Relaxed structures from a DFT study of the Al vacancy at the Al core of the 90° Shockley partial in AlAs (F-43m)

They can include metastable forms and reference structures, such as a clean host or a free molecule. Learned potentials proposed many of the starting structures, and made any amorphous part.

The defect in the dipole's cell (Al287As288, charge -3), relaxed in r2SCAN:
575
Lattice="19.6482 -19.728 0.0167 22.0094 19.728 -0.0284 0 0 16.0645" pbc="T T T"
As 10.984 -10.289 0.009
As 17.98 -10.273 0.007
As 24.9 -10.244 0.007
Al 20.305 -9.452 0.007
Al 27.208 -9.438 0.004
As 20.339 -6.989 0.017
As 27.229 -6.988 0.018
Al 15.709 -6.153 0.004
Al 22.659 -6.155 0.015
Al 29.539 -6.198 0.031
Al 8.622 -6.137 0.005
As 8.539 -3.689 0.008
As 15.835 -3.693 0.003
As 22.776 -3.696 0.022
As 29.594 -3.749 0.036
Al 18.195 -2.873 0.013
Al 25.099 -2.854 0.007
As 18.534 -0.426 0
As 25.412 -0.407 0.013
Al 20.862 0.42 -0.004
As 28.183 2.834 0.009
As 35.486 2.833 -0.004
As 21.172 2.873 0.009
As 14.373 3.018 -0.004
Al 23.509 3.707 0.006
Al 16.659 3.758 0.01
As 30.638 6.079 0.017
As 16.743 6.198 0.014
As 23.625 6.171 0.004
Al 32.975 6.943 -0.017
Al 12.14 6.989 -0.005
Al 19.04 7.006 0.006
Al 25.959 6.989 0.004
As 12.15 9.43 -0.005
As 19.07 9.459 0.001
As 25.998 9.456 -0.007
Al 14.453 10.223 0.024
Al 21.372 10.295 -0.009
Al 28.328 10.277 -0.005
As 28.308 12.744 -0.022
Al 16.728 13.49 -0.013
Al 7.92 0.387 0.116
Al 30.593 3.576 0.055
As 14.437 12.667 0.052
Al 31.908 -3.025 0.184
Al 13.966 0.621 0.298
As 32.42 -0.617 0.649
Al 11.676 0.643 1.447
As 34.739 -0.613 1.72
As 12.273 -3.598 1.887
Al 39.416 0.434 1.935
As 10.95 2.96 1.946
As 22.1 19.32 1.913
As 17.004 -16.845 1.988
Al 19.318 -16.021 1.99
As 19.184 -13.56 2.004
As 26.055 -13.511 1.999
Al 14.474 -12.773 2.007
Al 21.496 -12.739 2.004
As 14.473 -10.287 2.008
As 21.454 -10.276 2.014
As 28.332 -10.262 2.01
Al 16.811 -9.453 2.016
Al 30.65 -9.516 2.019
Al 9.828 -9.416 2.022
Al 23.761 -9.441 2.018
As 30.647 -7.086 2.021
As 16.85 -6.981 2.028
As 23.787 -6.984 2.024
As 9.846 -6.924 2.015
Al 19.189 -6.161 2.026
Al 26.098 -6.167 2.02
Al 12.196 -6.079 1.961
As 5.048 -3.672 2.005
As 19.312 -3.697 2.038
As 26.185 -3.71 2.02
Al 35.154 -3.034 1.985
Al 21.652 -2.86 2.028
Al 28.499 -2.915 2.026
Al 7.376 -2.803 2.047
Al 14.704 -2.828 2.008
As 28.758 -0.455 1.961
As 21.941 -0.405 2.034
Al 4.657 0.424 2.022
Al 24.283 0.438 2.001
As 4.22 2.87 1.993
As 17.744 2.864 2.019
As 24.658 2.885 2.022
Al 34.19 3.569 1.992
Al 20.048 3.701 2.023
Al 27.036 3.684 2.016
Al 6.477 3.768 1.968
Al 13.219 3.802 1.992
As 34.143 6.071 1.987
As 13.288 6.239 2.019
As 20.167 6.162 2.015
As 27.124 6.156 2.016
Al 29.48 6.947 2.026
Al 8.701 7.026 1.974
Al 15.596 6.989 2.023
Al 22.479 6.999 2.012
As 15.615 9.432 2.026
As 29.512 9.438 2.004
As 22.521 9.463 2.002
Al 17.911 10.256 2.012
Al 24.839 10.294 2
As 17.885 12.708 2.001
As 24.819 12.758 1.987
Al 20.176 13.554 1.988
Al 27.142 13.595 1.988
As 20.078 16.012 1.967
Al 22.368 16.859 1.958
Al 32.941 -6.306 2.103
As 15.261 -0.433 2.1
Al 17.529 0.401 2.058
As 31.747 2.762 2.115
As 32.9 -3.875 2.218
As 7.008 -0.363 2.22
Al 31.024 0.385 2.394
As 11.796 -0.395 3.724
Al 35.775 0.407 3.812
Al 11.2 -2.769 3.943
As 38.172 -0.418 3.87
Al 27.681 0.407 3.946
As 20.445 -16.853 4.011
Al 22.744 -16.024 4.02
As 15.682 -13.571 4.01
As 22.627 -13.564 4.019
Al 18.011 -12.746 4.012
Al 24.924 -12.735 4.025
As 10.991 -10.289 4.024
As 17.981 -10.28 4.02
As 24.881 -10.282 4.027
Al 20.304 -9.455 4.023
Al 27.185 -9.481 4.022
Al 13.316 -9.414 4.013
As 20.34 -6.991 4.031
As 27.183 -7.043 4.029
As 13.339 -6.925 4.003
Al 29.503 -6.331 4.029
Al 22.658 -6.156 4.031
Al 15.696 -6.129 4.04
Al 8.691 -6.017 4.024
As 29.485 -3.916 4.016
As 36.304 -3.769 4.011
As 22.775 -3.696 4.035
As 8.722 -3.504 4.029
Al 3.812 -2.875 4.006
Al 25.097 -2.869 4.027
As 3.452 -0.426 3.976
As 25.361 -0.411 4.023
Al 1.147 0.421 3.976
As 28.192 2.84 4.046
As 14.308 2.861 3.986
As 21.179 2.877 4.037
As 35.465 2.851 3.974
As 7.549 3.029 4.004
Al 16.605 3.678 4.024
Al 23.512 3.716 4.029
Al 37.808 3.691 3.962
Al 9.847 3.799 3.972
As 16.715 6.137 4.027
As 9.847 6.245 3.977
As 23.634 6.181 4.023
Al 32.986 6.947 4.003
Al 12.146 7.02 4.024
Al 19.017 6.968 4.024
Al 25.968 7.005 4.019
As 19.055 9.425 4.016
As 12.149 9.456 4.027
As 26.018 9.478 4.008
Al 14.466 10.205 4.041
Al 21.356 10.267 4.012
Al 28.354 10.317 4.005
As 21.326 12.726 3.998
As 28.364 12.803 3.993
Al 16.732 13.504 4.012
Al 23.631 13.558 3.994
As 23.517 16.014 3.977
Al 18.903 16.854 3.957
As 15.796 -3.661 4.064
Al 18.174 -2.855 4.051
As 18.532 -0.409 4.127
Al 14.084 0.385 4.081
Al 20.867 0.424 4.077
Al 30.615 3.611 4.116
As 30.64 6.1 4.06
As 14.461 12.637 4.067
Al 31.708 -3.051 4.217
Al 8.049 0.633 4.269
As 31.179 -0.631 4.724
Al 10.352 0.614 5.405
As 28.897 -0.609 5.817
As 34.866 -0.48 5.849
Al 39.315 0.415 5.915
As 22.015 19.314 5.944
As 16.963 -16.856 6.008
Al 19.285 -16.03 6.022
As 19.167 -13.566 6.027
As 26.054 -13.521 6.045
Al 14.516 -12.732 6.023
Al 21.483 -12.745 6.033
As 14.493 -10.257 6.02
As 21.444 -10.282 6.035
As 28.333 -10.263 6.031
Al 23.752 -9.452 6.036
Al 9.829 -9.414 6.031
Al 16.828 -9.444 6.031
As 16.868 -6.979 6.037
As 23.776 -6.995 6.041
As 9.842 -6.924 6.029
Al 19.203 -6.159 6.043
Al 26.089 -6.199 6.042
Al 12.186 -6.067 6.028
As 5.016 -3.706 6.008
As 26.16 -3.747 6.042
As 12.243 -3.581 6.039
Al 28.478 -3.03 6.022
Al 35.143 -2.945 6
Al 7.329 -2.807 6.016
Al 4.481 0.404 6.027
As 4.213 2.87 6.011
As 10.963 2.948 5.952
As 17.718 2.86 6.047
As 24.655 2.891 6.043
Al 13.247 3.727 6.003
Al 20.034 3.69 6.044
Al 27.019 3.699 6.034
Al 34.282 3.681 6.022
As 13.279 6.18 6.019
As 20.158 6.154 6.036
As 27.121 6.167 6.031
As 34.2 6.15 6.007
Al 8.703 7.019 5.996
Al 15.584 6.959 6.035
Al 22.473 6.988 6.032
Al 29.468 6.982 6.044
As 15.613 9.402 6.042
As 22.514 9.45 6.022
As 29.506 9.46 6.02
Al 17.907 10.236 6.023
Al 24.833 10.276 6.018
As 17.885 12.685 6.01
As 24.804 12.736 6.004
Al 20.165 13.553 6.002
Al 27.125 13.57 5.998
As 20.053 16.014 5.974
Al 22.34 16.856 5.98
Al 30.645 -9.494 6.054
As 30.644 -7.058 6.06
Al 32.953 -6.305 6.083
As 32.926 -3.871 6.134
As 19.331 -3.699 6.05
Al 21.672 -2.862 6.053
Al 14.647 -2.795 6.088
As 6.749 -0.414 6.056
As 21.997 -0.411 6.075
Al 17.333 0.414 6.124
Al 24.326 0.44 6.055
As 31.946 2.827 6.123
Al 6.485 3.752 6.053
As 14.947 -0.346 6.249
Al 32.631 0.436 6.36
As 10.163 -0.411 7.675
Al 35.977 0.378 7.849
Al 10.818 -2.774 7.94
As 20.444 -16.855 8.028
Al 22.755 -16.033 8.05
As 15.683 -13.567 8.035
As 22.634 -13.564 8.038
Al 18.01 -12.742 8.041
As 10.992 -10.277 8.042
As 17.981 -10.274 8.044
As 24.898 -10.249 8.044
Al 13.323 -9.428 8.034
Al 20.306 -9.45 8.047
Al 27.206 -9.442 8.041
As 13.362 -6.949 8.022
Al 8.611 -6.127 8.036
Al 15.713 -6.146 8.049
As 36.299 -3.797 7.992
As 8.515 -3.68 8.033
Al 3.82 -2.859 8.025
As 25.552 -0.409 7.991
As 38.296 -0.433 7.963
Al 1.114 0.413 8.02
Al 27.949 0.414 7.989
As 35.477 2.819 8.015
As 7.602 2.852 8.02
As 28.236 2.862 8.013
As 14.366 2.997 8.043
Al 37.799 3.692 8.006
Al 9.836 3.766 7.954
As 30.646 6.123 8.042
As 9.834 6.217 7.996
As 23.622 6.167 8.045
Al 12.137 6.989 8.024
Al 19.031 6.998 8.044
Al 25.959 6.979 8.046
Al 32.991 6.96 8.021
As 12.145 9.431 8.037
As 25.995 9.445 8.031
As 19.059 9.451 8.039
Al 14.459 10.196 8.047
Al 21.36 10.283 8.029
Al 28.325 10.273 8.033
As 21.324 12.741 8.016
As 28.301 12.735 8.013
Al 16.729 13.485 8.012
Al 23.632 13.569 8.011
As 23.518 16.025 7.991
Al 18.902 16.83 7.989
Al 24.927 -12.705 8.05
As 20.345 -6.985 8.054
As 27.232 -6.988 8.051
Al 22.668 -6.152 8.055
Al 29.546 -6.202 8.068
As 15.836 -3.687 8.058
As 22.8 -3.688 8.059
As 29.61 -3.742 8.063
Al 18.197 -2.87 8.066
Al 25.132 -2.857 8.059
As 3.437 -0.418 8.063
As 18.521 -0.422 8.095
Al 7.839 0.341 8.1
Al 20.864 0.418 8.075
As 21.167 2.872 8.058
Al 30.637 3.639 8.089
Al 16.649 3.744 8.056
Al 23.507 3.705 8.056
As 16.736 6.188 8.052
As 14.45 12.629 8.063
Al 31.941 -3.027 8.194
Al 13.872 0.607 8.346
As 32.496 -0.621 8.577
Al 11.509 0.642 9.418
As 34.793 -0.625 9.727
As 12.229 -3.549 9.921
As 16.984 -16.853 10.035
Al 19.301 -16.027 10.042
As 19.181 -13.564 10.045
As 26.065 -13.544 10.033
Al 14.476 -12.774 10.045
Al 21.496 -12.74 10.048
As 14.477 -10.285 10.044
As 28.332 -10.265 10.045
As 9.843 -6.924 10.039
Al 12.18 -6.044 9.997
As 5.032 -3.684 10.031
Al 35.151 -3.051 10.013
Al 14.665 -2.825 10.047
Al 7.32 -2.702 10.025
Al 4.747 0.384 10.011
Al 24.413 0.417 10.042
Al 39.345 0.418 10.01
As 4.268 2.85 10.007
As 24.686 2.875 10.048
As 10.93 2.984 9.964
Al 34.18 3.562 10.028
Al 13.191 3.813 10.014
As 27.137 6.139 10.046
As 34.151 6.069 10.019
Al 8.698 7.019 10.009
As 29.513 9.439 10.041
As 22.512 9.456 10.039
Al 17.902 10.26 10.047
Al 24.832 10.286 10.035
As 17.872 12.714 10.04
As 24.809 12.747 10.02
Al 20.162 13.558 10.025
Al 27.131 13.592 10.02
As 20.055 16.015 10.008
Al 22.346 16.858 10.004
As 22.035 19.314 10.017
As 21.459 -10.275 10.05
Al 16.814 -9.452 10.053
Al 30.641 -9.503 10.061
Al 9.83 -9.413 10.054
Al 23.767 -9.436 10.056
As 30.635 -7.069 10.073
As 16.858 -6.98 10.065
As 23.803 -6.977 10.059
Al 32.951 -6.352 10.104
Al 19.198 -6.16 10.064
Al 26.115 -6.153 10.061
As 19.334 -3.696 10.077
As 26.229 -3.695 10.065
Al 21.681 -2.857 10.07
Al 28.553 -2.893 10.087
As 22.031 -0.407 10.064
As 28.862 -0.44 10.056
Al 17.428 0.399 10.125
As 31.752 2.799 10.116
As 17.716 2.858 10.072
Al 6.558 3.715 10.083
Al 20.029 3.695 10.067
Al 27.066 3.66 10.063
As 13.281 6.245 10.05
As 20.155 6.157 10.055
Al 29.487 6.95 10.07
Al 15.588 6.989 10.058
Al 22.469 6.993 10.051
As 15.61 9.431 10.066
As 32.927 -3.953 10.185
As 15.118 -0.415 10.198
As 7.081 -0.3 10.27
Al 31.157 0.389 10.332
As 11.401 -0.304 11.797
As 38.116 -0.417 11.949
Al 35.651 0.341 11.911
As 20.478 -16.85 12.041
Al 22.793 -16.036 12.026
As 15.672 -13.59 12.046
As 22.651 -13.568 12.048
Al 18.001 -12.756 12.049
Al 24.95 -12.729 12.05
Al 13.311 -9.409 12.043
As 13.332 -6.915 12.028
Al 8.679 -6.024 12.042
As 8.677 -3.538 12.007
Al 3.843 -2.844 12.034
Al 11.092 -2.751 11.968
As 3.564 -0.393 12.029
Al 1.217 0.426 12.025
As 7.595 2.742 12.021
As 35.428 2.811 12.016
As 14.242 2.863 12.023
Al 37.771 3.663 12.005
Al 9.736 3.775 11.975
As 9.844 6.228 12.007
Al 32.988 6.938 12.038
Al 25.973 6.994 12.048
As 26.018 9.469 12.038
Al 21.351 10.275 12.046
Al 28.351 10.312 12.042
As 21.328 12.737 12.032
As 28.359 12.795 12.021
Al 23.637 13.576 12.025
As 23.538 16.034 12.01
Al 18.884 16.868 12.003
As 10.991 -10.293 12.056
As 17.982 -10.287 12.054
As 24.901 -10.268 12.059
Al 20.307 -9.457 12.058
Al 27.202 -9.448 12.055
As 20.352 -6.993 12.064
As 27.218 -7.002 12.068
Al 22.672 -6.15 12.066
Al 29.525 -6.215 12.079
Al 15.692 -6.128 12.07
As 29.563 -3.783 12.104
As 36.284 -3.758 12.063
As 15.786 -3.662 12.088
As 22.811 -3.692 12.07
Al 18.169 -2.861 12.076
Al 25.142 -2.853 12.084
As 32.284 -0.624 12.137
As 18.527 -0.415 12.136
As 25.493 -0.409 12.073
Al 13.825 0.414 12.136
Al 20.879 0.416 12.08
As 28.213 2.831 12.09
As 21.184 2.871 12.062
Al 16.56 3.673 12.067
Al 23.524 3.703 12.057
As 16.693 6.134 12.066
As 30.647 6.09 12.093
As 23.637 6.171 12.05
Al 12.132 7.015 12.056
Al 19.001 6.968 12.059
As 19.048 9.428 12.051
As 12.146 9.455 12.061
Al 14.459 10.213 12.081
As 14.449 12.644 12.108
Al 16.717 13.517 12.052
Al 31.845 -2.964 12.16
Al 27.881 0.359 12.182
Al 30.618 3.593 12.153
Al 9.99 0.578 13.656
As 7.294 -0.267 13.936
Al 39.331 0.412 13.948
Al 4.853 0.477 13.94
As 16.972 -16.857 14.04
Al 19.299 -16.033 14.04
As 14.485 -10.271 14.045
As 5.098 -3.635 14.031
As 12.217 -3.568 14.045
Al 7.438 -2.735 14.032
As 4.294 2.898 14.02
As 10.836 2.904 13.986
Al 6.589 3.748 13.957
Al 13.163 3.678 14.043
As 34.184 6.114 14.044
Al 8.713 7.032 14.018
As 22.525 9.462 14.049
Al 24.846 10.299 14.044
As 17.88 12.69 14.046
As 24.835 12.77 14.03
Al 20.164 13.562 14.035
Al 27.163 13.621 14.023
As 20.061 16.024 14.01
Al 22.355 16.867 14.01
As 22.056 19.324 13.98
As 19.177 -13.568 14.056
As 26.079 -13.521 14.069
Al 14.497 -12.75 14.051
Al 21.495 -12.746 14.052
As 21.456 -10.28 14.065
As 28.344 -10.25 14.062
Al 16.821 -9.453 14.059
Al 30.649 -9.472 14.08
Al 9.828 -9.417 14.062
Al 23.764 -9.437 14.062
As 16.865 -6.988 14.062
As 23.798 -6.979 14.075
As 30.648 -7.036 14.089
As 9.838 -6.927 14.053
Al 32.949 -6.261 14.126
Al 19.201 -6.166 14.068
Al 26.111 -6.151 14.076
Al 12.177 -6.06 14.051
As 19.331 -3.707 14.069
As 26.23 -3.703 14.091
Al 21.672 -2.867 14.069
Al 35.138 -2.907 14.066
Al 14.626 -2.798 14.108
Al 28.531 -2.804 14.097
As 34.879 -0.457 14.053
As 22.004 -0.418 14.072
As 29.112 -0.45 14.119
Al 17.302 0.413 14.115
Al 24.336 0.425 14.058
As 17.71 2.858 14.066
As 24.665 2.881 14.068
Al 34.238 3.627 14.059
Al 20.032 3.69 14.062
Al 27.033 3.695 14.073
As 13.245 6.144 14.053
As 20.161 6.156 14.062
As 27.123 6.165 14.063
Al 15.555 6.949 14.074
Al 22.478 6.994 14.056
Al 29.473 6.966 14.079
As 15.598 9.401 14.084
As 29.509 9.45 14.053
Al 17.896 10.238 14.057
As 32.917 -3.833 14.177
As 14.892 -0.342 14.224
As 31.902 2.758 14.163
Al 32.455 0.315 14.318
As 10.222 -0.444 15.907
Al 27.78 0.37 15.943
As 20.475 -16.854 16.043
Al 22.78 -16.031 16.038
As 13.36 -6.962 16.037
As 36.301 -3.796 16.04
Al 3.88 -2.829 16.035
Al 10.853 -2.823 16.008
As 3.65 -0.366 15.976
As 38.329 -0.434 16.011
Al 1.248 0.425 15.995
Al 36.026 0.403 15.961
Al 37.806 3.703 16.031
Al 9.824 3.781 16.021
As 9.834 6.227 16.033
As 21.346 12.757 16.041
Al 23.657 13.592 16.036
As 23.567 16.055 16.016
Al 18.907 16.83 16.028
As 15.685 -13.56 16.063
As 22.646 -13.563 16.061
Al 18.013 -12.739 16.064
Al 24.933 -12.697 16.056
Al 13.317 -9.44 16.056
As 7.586 2.876 16.056
